HSE06-D3//r²SCAN+rVV10 predicts that SF6 on GaN(0001) with the top Ga atoms 75% NH2- and 25% NH3-covered (molecular adsorption, coverage 0.95 nm⁻²) (remark: not checked against measurements; the slab has an unscreened polarization field) has an adsorption energy E_ads (negative = exothermic) of -0.20 eV. HSE06 on r²SCAN geometries predicts that an O atom (bonded to 3 In and 1 Zn at 2.05 to 2.40 Å) in amorphous In-Ga-Zn oxide (In:Ga:Zn = 10:1:1) (defect-free, quenched sample 6) (remark: such values missed their lab check; a learned potential made the glass) has a C_Q(¹⁷O) of -2.78 MHz. r2SCAN meta-GGA predicts that an O atom (bonded to 2 Ga at 1.79 Å) in a-InGaO (In:Ga = 1:5) (sample 3, generated by quenching, no defect introduced) (remark: such values missed their lab check; a learned potential made the glass) has a C_Q(¹⁷O) of 5.43 MHz and a quadrupolar asymmetry of 0.89. r²SCAN+rVV10 gives one-OH-one-H-per-dimer Ge(100)-(2×1) with all OH on the same side of the row, after 3.1 nm⁻² of the OH is displaced by F (cell area 1.28 nm²) a no. of broken back bonds (whole cell) of 0. harmonic transition-state theory on RPBE//rev-vdW-DF2 predicts that the reaction MoOCl3* → MoOCl2* + Cl* on Si-terminated Mo5Si3(110) (remark: the barrier may be too low, as DFT didn't follow the whole path) has a log10 of the reverse rate constant in s⁻¹ at 300 °C, per site at unit coverages of 6.8 and a common logarithm of the reaction probability per molecule striking the surface from the gas at 300 °C of 0.0. r²SCAN+rVV10//rev-vdW-DF2 predicts that the reaction ZrCpCl3* + AlCl2* → ZrCpCl2* + AlCl3* on Al-terminated D023-ZrAl3(110) (remark: the same calculation in rev-vdW-DF2 missed its lab check; no saddle was found on the path) has a top of the proposed energy profile, referenced to the individually adsorbed reactants of 0.08 eV. optB88-vdW//rev-vdW-DF2 gives the reaction N2H4* → 2 NH2* on Rh(211) precovered with 1.7 (MeCp) per nm² (1.78 nm² cell) (remark: not checked against measurements; the layer has a lower arrangement that the search missed) a reaction energy with each species adsorbed separately of -2.26 eV. PBE0-D3(BJ)/SMD//B3LYP-D4 with 12 explicit outer waters gives the aqueous equilibrium [WO2(C3H3O4)2(H2O)] ⇌ [WO2(C3H3O4)2(OH)]⁻ + H⁺ (ligand, in any protonation state: malonate) (remark: the same calculation in ωB97M-V/SMD missed its lab check; the method's mean absolute error on like measurements is 2.2 log units; a species often fell apart among outer waters) an acidity constant pK_a at 25 °C of 1.0.